Crystal; Space group; Functional; Bulk modulus K [GPa]
LiSrAs; #187; r2SCAN meta-GGA; 41